Computed values

| crystal | space group | system | theory | remark | result |
|---|---|---|---|---|---|
| N_2O≡Si• dangling bond with added S, near the Si₄O₅N₂/Si(001) interface | - | 4.1 Å into the amorphous Si4O5N2 from interface 1 | r2SCAN | one site in one model; the site was built around H, so may be tight; a lower structure may be missing; the passivant also bonds to other atoms; its rebonding leaves an atom further out short of a bond; not checked against measurements | binding energy (positive if bound) relative to a free S atom (charge +1 before and after) 2.79 eV |
| clean Pt(111) surface | - | Cl atom (bonded to 3 Pt of the surface) of the adsorbed product of the step WCl5 → WCl4* + Cl*, coverage 0.94 per nm² | r2SCAN on r2SCAN+rVV10 geometries | the program warned about the relaxation's electronic state; the product may have lower forms | Bader charge of Cl (ground state) -0.30 e; Bader charge of Cl (with the core hole, counting its charge) 0.04 e; adsorbate's gain of Bader electrons with the core hole (which overstates the charge transfer) 0.72 |
| a Ga dangling bond (backed by two As and one O) near the interface of Al2O3 on cation-terminated In0.5Ga0.5As(001) | - | 0.5 Å into the In0.5Ga0.5As from interface 1, the upper cation-terminated (001) face of In0.5Ga0.5As against Al2O3, total charge 0, reaction: among the atoms of Ga-H + HCl, a step that breaks Cl-H and forms In-Cl, Al-O and H-H | r2SCAN+rVV10 | one path at one site in one model; a more direct path may be much lower; the H2 is bound to the site; not checked against measurements | energy of the transition state relative to the neutral passivated site alone and HCl in the gas -0.34 eV |
| La₂Si₂O₇ in non-crystalline form | - | reaction Si-O + H2 → Si-H + H-O of one molecule with one Si-O bond, at one 1.64 Å bond picked for a low product, with the attacked Si bonded to 4 O, and the leaving O to 1 Si and 2 La at angles of 96° and 108° to the bond | PBE0-D3(BJ) on r2SCAN+rVV10 geometries | a learned potential made the glass; the highest of 3 saddles; a higher saddle may lie on the way | computed gap of the cell at Γ (at the transition state) 6.28 eV |
| VN | P-6m2 | Pt migration by the vacancy mechanism, on N's site, paired with a vacancy of N | RPBE on r2SCAN geometries | not checked against measurements; may not be converged with the cell's size | solute-vacancy binding energy (positive if they attract) 1.20 eV |
| adsorbed NO on Me-amd-precovered (3.1 nm⁻²) Ru(0001) | - | 1.59 nm² cell, Me-amd: N,N'-dimethylacetamidinate | rev-vdW-DF2 | the layer rearranges into a higher form than its reference, and a lower one may exist | shortest bond from adsorbate N to surface Ru 2.04 Å; N-O bond length within the adsorbate 1.26 Å |
| monoclinic HfO2 | P21/c | Nb on Hf's site next to interstitial O, charge 0, spin 1/2, about C1 symmetry, nucleus: O with 3 Hf at 2.04 to 2.16 Å, 2.55 Å from the atom with the most spin | HSE06 | this charge is never the stable one | isotropic ¹⁷O hyperfine coupling a -7.43 MHz; axial ¹⁷O hyperfine coupling b (A∥ = a + 2b) -5.32 MHz; quadrupole coupling eQVzz/h of ¹⁷O 0.98 MHz; field-gradient asymmetry η 0.88; net spin on the atom (in its Voronoi cell) 0.029 electrons; net s spin on the atom (in its PAW sphere) 0.001 electrons |
| aqueous etching reaction in which HF acts with HCl to split the Si–N bond of Si(NHSiH₃)₂(NH₂)-NHSiH₃ (a model cluster for Si3N4) | - | 3 further explicit waters, etchant at 1 mol/L, its parts already together, associative path | ωB97M-V/SMD//B3LYP-D4 | this method missed its lab check; the change with temperature is unreliable; ωB97M-V's Si-N barriers are far below those from measured etch rates | Gibbs energy barrier at 80 °C (largest rise from the reactants or any minimum reached first) 24.8 kJ/mol; log10 of the Eyring rate per bond in s⁻¹ (80 °C, 1 mol/L of preassociated etchant) 9.2 |
| Ge(111) terminated with one H per outermost Ge atom | - | etch step I2(g) → I (on its neighbour I) + I (on the site's own Ge), with the surface's Ge-I parted (the first reaction of I2 near the Ge-Ge back bond of (*Ge)GeI3; once the site has reacted with 2 HI), 1.25 nm² cell | HSE06-D3(BJ)//r2SCAN+rVV10 | r2SCAN+rVV10 missed its lab check on barriers; another bond may react more easily | activation barrier (from the adsorbed state) 1.04 eV; transition-state energy (relative to the separated reactants) 0.21 eV; reverse barrier 1.00 eV |
| SrF₂(111) | - | reaction Sr* + 2 F* + HI(g) → Sr vacancy + SrFI(g) + HF(g) at a top Sr atom (originally bonded to 7 F), 1.29 nm² cell | r2SCAN+rVV10 | this method missed its lab check on which materials etch | overall reaction energy per atom removed 6.32 eV |
| initially clean buckled-dimer Si(100)-p(2×2) with 10.2 Cl atoms added per nm² | - | one impact of a neutral 15 eV Ar atom, incident along the normal, on a line that passes 1.55 Å from Cl 0.7 Å below the top and 1.81 Å from Cl 1.9 Å below the top, slab at 0 K, depths below the host's highest atom, negative above it | r2SCAN molecular dynamics | the total energy wasn't well conserved; one trajectory, not a mean | gain in potential energy (at 597.7 fs) 4.78 eV; gain in potential energy (at 639.7 fs) 4.40 eV |
| hydroxylated anatase TiO2(001), with 4.7 terminal OH per nm² | - | surface O atom (bonded to Ti, and to Ti of the adsorbate; level with the adsorbate-free surface's top heavy atom; one of 2 alike) beside the adsorbed product of the step O-H* + O-TiBr3* → (O)2TiBr2* + HBr (earlier: TiBr4 binds at O-H and loses Br as HBr), coverage 0.78 per nm² | r2SCAN+rVV10 | the real surface's full reconstruction is left out; the product may have lower forms | bond length O-Ti 1.83 Å; bond length O-Ti (to the adsorbate) 1.76 Å |